DFT results

Crystal & Space group & Case & Method & Remark & Result & experimental value \\
\hline
aluminum orthoniobate & P2/c & biaxial ε$_∥$ = -2%, (100) plane & PET-MAD-S 1.6+D3(BJ) (machine-learned potential) & - & cell volume per atom 9.7 Å³ per atom & - \\
Hg$_4$Se$_2$STe & Pm & - & mBEEF & - & E$_{form}$ -0.18 eV per atom & - \\
Ba$_2$Au$_4$AlGaGe$_2$ & C222 & - & PET-OMat-S (machine-learned potential) & - & modulus of rigidity (Hill average) 17.96 GPa; modulus of elasticity (Hill average) 48.66 GPa; frequency of the highest optical mode at Γ in the computed cell 231.4 1/cm; BaAu$_2$GaGe–BaAu$_2$AlGe mixing energy (I-4m2 endmembers as reference) -2.621 meV atom⁻¹; polycrystalline Poisson's ratio ν (Hill average) 0.355; aggregate compressional wave velocity V$_P$ 2.970 km s⁻¹ & - \\
CdGa$_2$S$_3$Se & P1 & - & SevenNet-l3i5 (machine-learned potential) & - & E$_{form}$ -0.67 eV per atom & - \\
YZr$_5$Al$_4$ & P4/mmm & - & r2SCAN & - & cell volume per atom 20.7 Å³ per atom & - \\
rock-salt AlP & Fm-3m & - & HSE06 & - & frequency of the highest optical mode at Γ in the computed cell 302.7 1/cm & - \\
KY$_2$BiO$_6$ & R3 & at p = 8 GPa & PBEsol & - & cell volume per atom 14.3 Å³ per atom & - \\
LaYH$_4$ & P4/nmm & superlattice, 2/2 stacking & LDA & - & mean density of states in a window of roughly ±0.4 eV centred on E$_F$ 0.282 states/eV per atom & - \\
KAu$_2$P$_2$ & I4/mmm & - & PBEsol & without LO-TO splitting & highest-frequency Γ mode without LO–TO splitting 383 1/cm & - \\
BaSrCu$_2$ & P4/mmm & using the BaSrZn$_2$ cell parameters & rSCAN & - & mean density of states in a window of roughly ±0.2 eV centred on E$_F$ 0.838 states/eV per atom; average v$_F$ 4.396 10⁵ m/s & - \\
MoNi$_3$ & Pmmm & using the MoPt$_3$ cell parameters & PET-OMat-S (machine-learned potential) & without LO-TO splitting & highest-frequency Γ mode without LO–TO splitting 153 1/cm & - \\
Mo$_3$W$_2$Al & P4/mmm & - & HSE06 & - & calculated E$_{gap}$ 0.00 eV & - \\
BaSrSn$_2$Se$_4$ & P2/m & - & rev-vdW-DF2 & - & electron effective mass 0.22 mₑ & - \\
LuTeF & R-3m & - & AM05 & doubtful: it includes the strain energy of another functional's geometry & E$_{form}$ -2.37 eV per atom & - \\
WZnAl$_2$ & I-4m2 & - & MS2 & - & cell volume per atom 14.4 Å³ per atom & - \\
magnesium orthogermanate & Fd-3m & - & ωB97X & - & calculated E$_{gap}$ 10.43 eV & Mg2GeO4 (spinel, Fd-3m): optical gap = 5.1 eV (film, spectroscopic ellipsometry) \\